Computed values

- amorphous InGaZnO4 (cooled at 270 K/ps), Ga atom (bonded to 4 O at 1.84 to 1.87 Å) (the higher in coupling of 2 such), defect-free, quenched sample 2: HSE06 on r2SCAN geometries (remark: such values missed their lab check; a learned potential made the glass) quadrupole coupling C_Q of ⁷¹Ga 8.4 MHz